Simulation summary

Q: What does RPBE//rev-vdW-DF2 give for the reaction Al(Me-amd)(C2H5)* → Al(C2H5)* + Me-amd* on Al/Ni-terminated NiAl(110) (Me-amd: N,N'-dimethylacetamidinate) (remark: DFT didn't follow the whole path)?
A: The energy barrier for the surface reaction from the adsorbed initial state is 0.71 eV.

Q: What does r2SCAN+rVV10//rev-vdW-DF2 give for *SiCl₂N(C(CH₃)(NCH₃))(CH₃) → *SiClN(C(CH₃)(NCH₃))(CH₃) + *Cl on CoSi(100) (Co/Si-term.) (remark: the same calculation in rev-vdW-DF2 missed its lab check; the slab's lower magnetic state isn't used)?
A: The energy barrier for the surface reaction from the adsorbed initial state is 0.77 eV.

Task: estimate the RPBE//rev-vdW-DF2 result for CH(ads) → C(ads) + H(ads) over Al-terminated Al₃Ta (110).
Answer: energy barrier for the surface reaction from the adsorbed initial state 1.89 eV

Q: What does optB88-vdW//rev-vdW-DF2 give for the reaction cyclo[CH(SiCl3)CHCHCHCH]* → (Cp)* + SiCl3* on Si-terminated PtSi(011) (axes b < a < c) (remark: the same calculation in rev-vdW-DF2 missed its lab check; only an estimate, as no saddle converged)?
A: The energy barrier for the surface reaction from the adsorbed initial state is 2.13 eV and the E_TS relative to the gas-phase reactant is -0.07 eV.

Task: estimate the r2SCAN+rVV10//rev-vdW-DF2 result for the decomposition of the BO adsorbate to B and O adatoms on ruthenium (101̄5) (remark: the same calculation in rev-vdW-DF2 missed its lab check; the barrier may be too low, as DFT didn't follow the whole path).
Answer: energy barrier for the surface reaction from the adsorbed initial state 1.67 eV

Task: estimate the RPBE//rev-vdW-DF2 result for the reaction CH3N(CH2)CH2CH2N(CH3)CH3* → CH3N(CH3)CH2CH2NCH3* + CH2* on Si-terminated CoSi2(111).
Answer: energy barrier for the surface reaction from the adsorbed initial state 0.57 eV

Task: estimate the r2SCAN+rVV10//rev-vdW-DF2 result for the reaction SiH2OCH(CH2N(CH3)2)(CH3)* → SiHOCH(CH2N(CH3)2)(CH3)* + H* on Cu(111) (remark: the same calculation in rev-vdW-DF2 missed its lab check).
Answer: energy barrier for the surface reaction from the adsorbed initial state 0.18 eV

Task: estimate the optB88-vdW//rev-vdW-DF2 result for the reaction CH3* → CH2* + H* on Si-terminated tetragonal MoSi2(112) (remark: the same calculation in rev-vdW-DF2 missed its lab check; the surface itself rearranges).
Answer: energy barrier for the surface reaction from the adsorbed initial state 1.57 eV

Q: What does r2SCAN+rVV10//rev-vdW-DF2 give for the reaction AlH(CH3CH(CH3)O)* → AlH* + CH3CH(CH3)O* on Al-terminated γ-TiAl(110) (remark: the same calculation in rev-vdW-DF2 missed its lab check; the slab's lower magnetic state isn't used)?
A: The energy barrier for the surface reaction from the adsorbed initial state is 0.63 eV.

Q: What does optB88-vdW//rev-vdW-DF2 give for SiCl₂OCH₃* → SiClOCH₃* + Cl* on the Si-terminated NbSi₂(101̄2) surface (remark: the same calculation in rev-vdW-DF2 missed its lab check; the surface itself rearranges)?
A: The energy barrier for the surface reaction from the adsorbed initial state is 0.39 eV.

Task: estimate the r2SCAN+rVV10//rev-vdW-DF2 result for the reaction cyclo[CCH2CH2CHCHCH2CH2CH]* → cyclo[CCH2CHCHCHCH2CH2CH]* + H* on Si-terminated IrSi(011) (axes b < a < c) (remark: the same calculation in rev-vdW-DF2 missed its lab check).
Answer: energy barrier for the surface reaction from the adsorbed initial state 0.51 eV

Task: estimate the optB88-vdW//rev-vdW-DF2 result for the dissociation of adsorbed CH₃CHCCCH₂ into adsorbed CH₃CCCCH₂ and adsorbed H on the Ru/Si-terminated (110) surface of CsCl-type RuSi (remark: the same calculation in rev-vdW-DF2 missed its lab check).
Answer: energy barrier for the surface reaction from the adsorbed initial state 1.20 eV and E_TS relative to the gas-phase reactant -1.16 eV